First-principles data

Crystal, Symmetry, Case, Theory, Remark, Result
HgS, Pnma, -, r2SCAN+rVV10, -, hole mass (harmonic mean over directions) 0.750 m_e
C₆Al₂Cl₁₀N₂S₄, P-1, +1% uniaxial deformation along [001], LDA, doubtful, hole mass (harmonic mean over directions) 2.546 m_e
Mg₄Zn₃CdSe₈, C2, -, LDA, -, hole mass (harmonic mean over directions) 0.348 m_e
InGaZnO4, R3m, -, mBJ, doubtful, hole mass (harmonic mean over directions) 1.703 m_e
Cs₂KRbMg₂Cd₂Sb₄, Fmm2, +2.4% uniaxial deformation along [100], r2SCAN, -, "hole mass (harmonic mean over directions) 0.415 m_e; energy relative to the unstrained cell 2.638 meV/atom; uniaxial stress, positive in tension 0.975 GPa"
SrLiSb, P6₃/mmc, -, WC, -, hole mass (harmonic mean over directions) 0.174 m_e; shear modulus (Hill average) 30.69 GPa; Young's modulus (Hill average) 72.03 GPa; elastic constant C11 86.99 GPa; elastic constant C12 15.26 GPa
Ba₂Sr₂Se₃Te, I4/mmm, under an applied pressure of 6 GPa, TM, doubtful, hole mass (harmonic mean over directions) 0.395 m_e
KLiMg₃O₄, Cm, -, r2SCAN, -, hole mass (harmonic mean over directions) 3.226 m_e